Computed values

Task: estimate the HSE06 hybrid DFT result for Co3Ag2 (P3m1, #156).
Answer: mean density of states in a window of roughly ±0.4 eV centred on EF 0.289 states/eV per atom, electron spin polarization in an energy window around EF -21.05 % and maximum site-projected spin moment 2.296 μB

Q: What does r2SCAN meta-GGA give for CaPtZnAl2 (I4mm, #107)?
A: The mean density of states in a window of roughly ±0.4 eV centred on EF is 0.462 states/eV per atom.

Task: estimate the r2SCAN+D3(BJ) result for Ag(In)^× (site 2 of 2) in Ti12AgIn3 (P4/mmm, #123) (32 atoms per supercell).
Answer: mean density of states in a window of roughly ±0.4 eV centred on EF 1.250 states/eV per atom

Q: What does r2SCAN+SOC give for V(Nb)^× (7-fold site) in Nb5Si4 (P63/mcm, #193) (36 atoms per supercell)?
A: The mean density of states in a window of roughly ±0.4 eV centred on EF is 0.477 states/eV per atom.

Q: What does r2SCAN+SOC give for PdNiIn4 (Fmmm, #69)?
A: The mean density of states in a window of roughly ±0.4 eV centred on EF is 0.437 states/eV per atom.

Q: What does MS-PBEl give for Pb(Ga) in LaGa2 (Fd-3m, #227) (with 3.12% lead)?
A: The mean density of states in a window of roughly ±0.4 eV centred on EF is 0.534 states/eV per atom.

Q: What does DFT (PBEsol) give for Ag(Bi) in Au5CuBi (P4/mmm, #123) (1/4 substitution)?
A: The mean density of states in a window of roughly ±0.4 eV centred on EF is 0.336 states/eV per atom.

Task: estimate the DFT (PBEsol) result for P(C) (next to 3 Mo and 3 Ta) in Ta2Mo5C3N4 (P-6m2, #187) (with 16.7% phosphorus).
Answer: mean density of states in a window of roughly ±0.4 eV centred on EF 0.440 states/eV per atom

Task: estimate the r2SCAN meta-GGA result for BaSr (P63/mmc).
Answer: mean density of states in a window of roughly ±0.4 eV centred on EF 1.481 states/eV per atom

Task: estimate the HSE06 hybrid DFT result for As(P) (next to 6 Ru and 3 Ti) in TiRuP (P31m, #157) (1/9 substitution).
Answer: mean density of states in a window of roughly ±0.4 eV centred on EF 0.377 states/eV per atom

Q: What does N12 give for Hf5Ru6Sn (Immm, #71)?
A: The mean density of states in a window of roughly ±0.4 eV centred on EF is 0.245 states/eV per atom.

Task: estimate the vdW-DF2 result for Zn(Fe) in FePdNi2N (P4/mmm, #123) (1/6 substitution).
Answer: mean density of states in a window of roughly ±0.4 eV centred on EF 0.992 states/eV per atom, electron spin polarization in an energy window around EF -34.83 %, cell spin magnetic moment 18.3 μB and maximum site-projected spin moment 2.639 μB

Q: What does rVV10 give for Au(Co) in CoTe (P4/nmm, #129) (1/16 substitution)?
A: The mean density of states in a window of roughly ±0.4 eV centred on EF is 1.052 states/eV per atom.

Task: estimate the r2SCAN meta-GGA result for WTi3O8 (C2).
Answer: mean density of states in a window of roughly ±0.4 eV centred on EF 0.417 states/eV per atom, electron spin polarization in an energy window around EF 65.56 % and maximum site-projected spin moment 0.362 μB

Task: estimate the r2SCAN meta-GGA result for W(Sc) (8-fold site) in Sc5Ge3 (P63/mcm, #193) (1/20 substitution).
Answer: mean density of states in a window of roughly ±0.4 eV centred on EF 0.587 states/eV per atom

Task: estimate the r2SCAN+SOC result for Hf2TiNbSi8 (C222, #21).
Answer: mean density of states in a window of roughly ±0.4 eV centred on EF 0.251 states/eV per atom

Task: estimate the DFT (PBEsol) result for Zr substituting for Ti (3-fold site) in Hf2Ti3N4 (P-3m1) (1 in 12).
Answer: mean density of states in a window of roughly ±0.4 eV centred on EF 0.494 states/eV per atom

Q: What does WC give for Zn7Al (C2/m)?
A: The mean density of states in a window of roughly ±0.4 eV centred on EF is 0.327 states/eV per atom.

Task: estimate the r2SCAN meta-GGA result for MnFe3Co2SnSi (P-4m2).
Answer: mean density of states in a window of roughly ±0.4 eV centred on EF 0.722 states/eV per atom, electron spin polarization in an energy window around EF -8.49 % and maximum site-projected spin moment 2.905 μB

Task: estimate the r2SCAN+SOC result for V(As)^× in CdSiAs2 (P-4m2, #115) (32 atoms per supercell).
Answer: mean density of states in a window of roughly ±0.4 eV centred on EF 0.188 states/eV per atom

Q: What does HSE06 hybrid DFT give for Sr2N2I (C2/c, #15)?
A: The mean density of states in a window of roughly ±0.4 eV centred on EF is 0.172 states/eV per atom.

Task: estimate the r2SCAN meta-GGA result for Au(Ru) in LaRu2Ga2 (I4/mmm, #139) (1/10 substitution).
Answer: mean density of states in a window of roughly ±0.4 eV centred on EF 0.567 states/eV per atom

Q: What does r2SCAN+D3(BJ)-ATM give for Al(Zn) (next to 3 In and 6 La) in LaZnIn (P31m, #157) (1/9 substitution)?
A: The mean density of states in a window of roughly ±0.4 eV centred on EF is 0.615 states/eV per atom.

Task: estimate the r2SCAN+SOC result for a neutral N-on-C antisite (next to 4 Nb and 1 Ti) in TiNbCN (P-6m2) (36-atom cell).
Answer: mean density of states in a window of roughly ±0.4 eV centred on EF 0.475 states/eV per atom

Task: estimate the HSE06 hybrid DFT result for a neutral Y-on-Sc antisite in YScB4 (P6/mmm) (24-atom cell).
Answer: mean density of states in a window of roughly ±0.4 eV centred on EF 0.237 states/eV per atom

Task: estimate the HSE06 hybrid DFT result for V(Ta)^× (next to 4 Al, 4 Ru and 4 Ta) in Ta3Ru2Al (P4/mmm, #123) (24 atoms per supercell).
Answer: mean density of states in a window of roughly ±0.4 eV centred on EF 0.468 states/eV per atom

Q: What does optB88-vdW give for YB4 (P4/mbm, #127)?
A: The mean density of states in a window of roughly ±0.4 eV centred on EF is 0.117 states/eV per atom.

Task: estimate the r2SCAN meta-GGA result for V(Pd)^× in La2PdSi3 (Fmmm, #69) (24 atoms per supercell).
Answer: mean density of states in a window of roughly ±0.4 eV centred on EF 0.451 states/eV per atom

Q: What does r2SCAN-L give for Hf2SiGe (P4/mmm)?
A: The mean density of states in a window of roughly ±0.4 eV centred on EF is 0.249 states/eV per atom and the ΔE_mix vs. Fm-3m HfSi and Fm-3m HfGe is 1.865 meV/atom.

Task: estimate the r2SCAN meta-GGA result for Ti6MoFe (I4/mmm).
Answer: mean density of states in a window of roughly ±0.4 eV centred on EF 1.295 states/eV per atom

Task: estimate the rMS-RPBEl result for Rh(i)^× in HfRh3Ge2 (P63/mmc, #194) (36 atoms per supercell).
Answer: mean density of states in a window of roughly ±0.4 eV centred on EF 0.372 states/eV per atom

Q: What does rev-vdW-DF2 give for ordered HfSe1.75Te0.25 (P3m1, #156)?
A: The mean density of states in a window of roughly ±0.4 eV centred on EF is 0.186 states/eV per atom.